crystal	space group	case	functional	ΔE<sub>f</sub> [eV atom⁻¹]
Be<sub>23</sub>N<sub>22</sub>Si<sub>5</sub>	Pm	-	r²SCAN	-1.25
ordered Hg<sub>0.6</sub>Cd<sub>0.4</sub>Te	C2	-	r2SCAN+rVV10	-0.30
F<sub>8</sub>IY	I-4m2	-	r2SCAN+rVV10	-2.69
In<sub>2</sub>Mg<sub>2</sub>Te<sub>5</sub>	R-3m	no spin	r2SCAN+rVV10	-0.68